formula, symmetry, system, theory, remark, result, lab value
ZnGeP2, P-4m2, +2% biaxial strain in the (001) plane, mBJ, -, calculated band gap 0.82 eV, "unstrained ZnGeP2 (chalcopyrite, I-42d): band gap 2.1 eV"
RbAgSi2, P4/mmm, -, r²SCAN, -, mean electron effective mass 0.52 m_e, -
Mg6In2N, P4/mmm, -, MACE-MPA-0 (machine-learned potential), -, bulk modulus 50 GPa, -
TiSiO4, C2221, -, r²SCAN50+SOC, -, calculated smallest direct gap 9.535 eV, -
ZrVC, C2/m, on the lattice of ZrTiC, HSE, -, calculated band gap 0.00 eV, -
CsKPdI3Cl, Pm, -, SevenNet-l3i5 (machine-learned potential), -, transverse speed of sound in a polycrystal 1.015 km/s; elastic Debye temperature 94.47 K, -
RbCsMgBr2Cl2, I4mm, -, r²SCAN+D3(BJ), doubtful: it includes the strain energy of another functional's geometry, energy of mixing from RbCsMgCl4 and RbCsMgBr4 in the I4mm structure -22.45 meV/atom, -
Hg3Sb2BrCl, P1, -, HSE06+D3(BJ), -, calculated band gap 0.31 eV, -
hcp Pb, -, started as hcp, r²SCAN, without LO-TO splitting, highest zone-center phonon frequency 57 cm-1, -
Sn5Si3, Cm, -, PET-OMAD-S (machine-learned potential), without LO-TO splitting, highest zone-center phonon frequency 334 cm-1, -
B3 ZnO, -, "+1.6% biaxial strain in the (110) plane, other dimensions held", r²SCAN, -, "energy relative to the unstrained cell 6.393 meV/atom; mean in-plane stress, positive in tension 5.181 GPa", -
NbVAl2, I4/mmm, -, GGA-PBEsol, -, "resistivity times mean free path, ρλ (in the basal plane) 11.55 10⁻¹⁶ Ω m²; resistivity times mean free path, ρλ (along c) 7.285 10⁻¹⁶ Ω m²", -
CdZn3Se3Te, P3m1, +0.75% uniaxial strain along [11-20], r²SCAN, -, lowest optical phonon at the zone centre (negative if imaginary) 27.67 cm⁻¹, -
Zn2Cd3SSe4, Imm2, +0.75% biaxial strain in the (001) plane, r²SCAN, -, calculated smallest direct gap 1.348 eV, -
ScAgCuMg, F-43m, -, GGA-PBEsol, -, elastic constant C44 50.29 GPa; Poisson's ratio (Hill average) 0.323; longitudinal speed of sound in a polycrystal 4.750 km/s; transverse speed of sound in a polycrystal 2.430 km/s; elastic Debye temperature 314.4 K, -
Li2CdGeSe2Te2, Fmm2, -, GGA-PBEsol, -, mean electron effective mass 0.23 m_e, -